First-principles data

gas-phase reaction Sn(CH3)(NH2)3 + NH3 → Sn(NH2)4 + CH4
functional: ωB97X-D3(BJ)
activation entropy at 298 K and 1 bar (from separated reactants, singlet path): -166.8 J/(mol K)
zero-point contribution to the activation enthalpy (from separated reactants, singlet path): -3.4 kJ/mol

homogeneous gas reaction in which GeH3Cl and AlH3 swap ligands to yield GeH4 and AlH2Cl
functional: ωB97X-D3(BJ)
activation entropy at 298 K and 1 bar (from separated reactants, singlet path): -132.6 J/(mol K)
zero-point contribution to the activation enthalpy (from separated reactants, singlet path): 8.7 kJ/mol

gas-phase protolytic ligand exchange between RhCl3 and HN(CH3)2 forming Rh(N(CH3)2)Cl2 and HCl
functional: ωB97X-D3(BJ)
remark: a ground state's spin is unsure
activation entropy at 298 K and 1 bar (from separated reactants, singlet path): -171.9 J/(mol K)
zero-point contribution to the activation enthalpy (from separated reactants, singlet path): -8.6 kJ/mol

homogeneous gas reaction in which InHF2 and SiH4 swap ligands to yield InH2F and SiH3F
functional: ωB97X-D3(BJ)
activation entropy at 298 K and 1 bar (from separated reactants, singlet path): -136.6 J/(mol K)
zero-point contribution to the activation enthalpy (from separated reactants, singlet path): 6.3 kJ/mol

reaction of Ti(CH3)Cl3 with SiH2Cl2 to form Ti(SiHCl2)Cl3 and CH4 in the gas phase
functional: ωB97X-D3(BJ)
activation entropy at 298 K and 1 bar (from separated reactants, singlet path): -173.4 J/(mol K)
zero-point contribution to the activation enthalpy (from separated reactants, singlet path): 3.1 kJ/mol

gas-phase protolysis Sc(MeCp)3 + HI → Sc(MeCp)2I + MeCpH, MeCpH: 1-methylcyclopentadiene
functional: ωB97X-D3(BJ)
activation entropy at 298 K and 1 bar (from separated reactants, singlet path): -155.6 J/(mol K)
zero-point contribution to the activation enthalpy (from separated reactants, singlet path): 2.4 kJ/mol

gas-phase reaction Ga(C2H5)3 + HBr → Ga(C2H5)2Br + C2H6
functional: ωB97X-D3(BJ)
activation entropy at 298 K and 1 bar (from separated reactants, singlet path): -148.0 J/(mol K)
zero-point contribution to the activation enthalpy (from separated reactants, singlet path): 3.4 kJ/mol

the gas-phase protolysis Ir(cod)Cp + CH3OH → Ir(CH3O)(cod) + CpH, cod: 1,5-cyclooctadiene
functional: ωB97X-D3(BJ)
activation entropy at 298 K and 1 bar (from separated reactants, singlet path): -178.0 J/(mol K)
zero-point contribution to the activation enthalpy (from separated reactants, singlet path): -6.6 kJ/mol

gas-phase oxidative addition Rh(EtCp)(CO) + CH3OH → RhH(CH3O)(EtCp)(CO)
functional: ωB97X-D3(BJ)
activation entropy at 298 K and 1 bar (from separated reactants, singlet path): -179.0 J/(mol K)
zero-point contribution to the activation enthalpy (from separated reactants, singlet path): -3.5 kJ/mol

the gas-phase ligand exchange IrH3F3 + AlH3 → IrH4F2 + AlH2F
functional: ωB97X-D3(BJ)
remark: a species has a lower, rearranged form; a species is a high-lying quartet, not what would really form
activation entropy at 298 K and 1 bar (from separated reactants, quartet path): -144.1 J/(mol K)
zero-point contribution to the activation enthalpy (from separated reactants, quartet path): 0.0 kJ/mol

gas-phase reaction SiCl(CH3)(OCH3)2 + CH3OH → SiCl(OCH3)3 + CH4
functional: ωB97X-D3(BJ)
activation entropy at 298 K and 1 bar (from separated reactants, singlet path): -187.1 J/(mol K)
zero-point contribution to the activation enthalpy (from separated reactants, singlet path): -3.1 kJ/mol

homogeneous gas reaction in which GaF3 and SiCl4 swap ligands to yield GaClF2 and SiCl3F
functional: ωB97X-D3(BJ)
activation entropy at 298 K and 1 bar (from separated reactants, singlet path): -158.1 J/(mol K)
zero-point contribution to the activation enthalpy (from separated reactants, singlet path): 3.1 kJ/mol

gas-phase reaction WOCl3F + HCl → WOCl4 + HF
functional: ωB97X-D3(BJ)
activation entropy at 298 K and 1 bar (from separated reactants, singlet path): -157.1 J/(mol K)
zero-point contribution to the activation enthalpy (from separated reactants, singlet path): 2.2 kJ/mol

vapor-phase oxidative addition (OA) step IrH(CO)3 + CH4 → IrH2(CH3)(CO)3
functional: ωB97X-D3(BJ)
activation entropy at 298 K and 1 bar (from separated reactants, singlet path): -134.6 J/(mol K)
zero-point contribution to the activation enthalpy (from separated reactants, singlet path): 0.5 kJ/mol

gas-phase reaction SiBr4 + (CH3)2NNH2 → SiBr3NHN(CH3)2 + HBr
functional: ωB97X-D3(BJ)
activation entropy at 298 K and 1 bar (from separated reactants, singlet path): -176.5 J/(mol K)
zero-point contribution to the activation enthalpy (from separated reactants, singlet path): 3.9 kJ/mol

gas-phase oxidative addition CoCp(CO) + HBr → CoHCpBr(CO)
functional: ωB97X-D3(BJ)
activation entropy at 298 K and 1 bar (from separated reactants, triplet path): -133.2 J/(mol K)
zero-point contribution to the activation enthalpy (from separated reactants, triplet path): -0.4 kJ/mol